DFT results

[PBEsol ΔSCF on r2SCAN+rVV10 geometries] clean bixbyite Y2O3(111) surface, Cl atom (in Cl3Hf; bonded to Hf, and to Y of the surface; one of 2 alike) of reacted HfCl4 (split into Cl3Hf (on O and Y) and Cl (on Y)), coverage 0.52 per nm² (remark: its lab check passed, but had no case like this; other products may be lower): binding energy Eb of the chlorine 2p3/2 level with respect to the vacuum level of the surface without adsorbates (calibrated to one measured line) = 202.89 eV
[harmonic transition-state theory on optB88-vdW//rev-vdW-DF2] Al(CH3)Cl2* → Al(CH3)Cl* + Cl* on Co(0001) (remark: the same calculation in rev-vdW-DF2 missed its lab check on barriers; a bond is so stretched that an adsorbate may be little more than its pieces; further bonds break past the saddle): log10(kf/s⁻¹) at 200 °C = 12.0, log10(kf/s⁻¹) at 300 °C = 12.1, log10(kf/s⁻¹) at 400 °C = 12.1